Simulation summary

Within r2SCAN meta-GGA, Ac3BeN3 (P4/mmm) is found to have a density of 9.14 g/cm³, an E_compound − E_competing phases of 31 meV/atom, an atomisation energy per atom of 5.23 eV/atom and a N(E_F) of 0.31 per eV per atom.

Within r²SCAN+rVV10, ordered W0.75Mo0.25Se2 (P-6m2, No. 187) is found to have a density of 8.57 g/cm³, an E_compound − E_competing phases of 1 meV/atom and an atomisation energy per atom of 5.05 eV/atom.

O6Si2W (C2/c, No. 15) was studied in r²SCAN+U, where its density equals 4.93 g/cm³ and its E_compound − E_competing phases equals 72 meV/atom.

AsHfZr (I4/mmm, No. 139) was studied in r2SCAN meta-GGA, where its density equals 9.80 g/cm³, its E_compound − E_competing phases equals 64 meV/atom, its atomisation energy per atom equals 5.90 eV/atom and its N(E_F) equals 0.50 per eV per atom.